First-principles data

Crystal	Space group	System	Theory	Total spin magnetic moment of the cell [μ_B]	Maximum local spin moment [μ_B]
Cs3NbO8	I-42m, No. 121	V_Cs^{0} (12-fold site), 48 atoms/cell	r²SCAN+D3(BJ)	1	0.086